DFT results

| formula | symmetry | theory | remark | magnetization M [μB per atom] |
|---|---|---|---|---|
| Mg4Rh5Hg2 | I4/mmm, #139 | r2SCAN | - | 0.00 |
| Co8Mn7CrS16 | P-4, #81 | r2SCAN | the magnetic order is undecided | 0.66 |
| Bi8In3IrTa3AsO28 | P1, #1 | HSE06 | - | 0.00 |
| Ta3CdP2S2 | P63/mmc, #194 | r2SCAN | - | 0.00 |
| ScMo3 | Fm-3m, #225 | r2SCAN | - | 0.00 |
| Mg2BeO3 | C2/c | HSE06 | - | 0.00 |
| LaCu3Ni4O12 | Im-3 | r2SCAN | - | 0.20 |
| CoCuGa2Ge | P3m1, #156 | r2SCAN | - | 0.00 |
| Mg5InSb4 | P2/m | r2SCAN | - | 0.00 |
| CoAl2O4 | Fd-3m | r²SCAN+U+rVV10 | - | 0.00 |
| ZnBeTe2 | Cmmm, #65 | r2SCAN | - | 0.00 |
| BiTeO4 | Cc, #9 | r2SCAN | - | 0.00 |
| TiSi6(BH4)4F24 | R3, #146 | r²SCAN+rVV10 | - | 0.00 |
| greenockite (CdS) | - | HSE06+D3 | - | 0.00 |
| Sr2InPaO6 | P21/c, #14 | r2SCAN | - | 0.00 |
| Lu2MgGeO6 | P21/c, #14 | HSE06 | - | 0.00 |
| Ti18Al5Sb6N9 | Cm, #8 | r2SCAN | the magnetic order is undecided | 0.02 |
| HgCd35Te24Se12 | P-4m2, #115 | r²SCAN+rVV10 | - | 0.00 |
| Sc3SiSe2 | C2/c, #15 | r2SCAN | - | 0.00 |
| Ta5W17GaTe | I4mm, #107 | r2SCAN | - | 0.00 |
| W8Fe2Al | P4/nmm | r2SCAN | the magnetic order is undecided | 0.40 |
| Tl3AsTe3 | P213, #198 | r²SCAN+rVV10 | - | 0.00 |
| ZrTaWC3 | C2/m | r2SCAN | - | 0.00 |
| TlCdB5O10 | P21/c, #14 | r2SCAN | - | 0.00 |
| Ba2PbTiO6 | Pm, #6 | r2SCAN | - | 0.00 |
| PS | P21/c, #14 | r²SCAN+rVV10 | - | 0.00 |
| Li2Ca9BiNi4Si8O32 | P1, #1 | r2SCAN | the magnetic order is undecided | 0.12 |
| BaCaAl4Si4O16 | P-1, #2 | r2SCAN | - | 0.00 |
| KSc5O2 | P-6m2 | r2SCAN | the magnetic order is undecided | 0.09 |
| CsC9 | P63/mmc, #194 | r2SCAN | - | 0.00 |
| MgSi2O5 | Pbcn, #60 | r2SCAN | - | 0.00 |
| MgZnHf2N4 | R3m, #160 | r2SCAN | - | 0.00 |